First-principles data

Within DD-PBE0, F occupying the oxygen site in a-InGaZnO₄ cooled from the melt at 270 K/ps (at an O site originally bonded to Zn at 1.93 Å, In at 2.06 Å, In at 2.13 Å) (remark: a learned potential made the glass; not checked against measurements; one site in one model) is found to have a reaction energy ΔE for V_O (charge 0) + ½F₂ → filled site (charge +1) with EF at the conduction band minimum (negative if favourable) of -4.44 eV and a reaction energy ΔE for V_O (charge +2) + ½F₂ → filled site (charge +1) with EF at the conduction band minimum (negative if favourable) of -5.04 eV.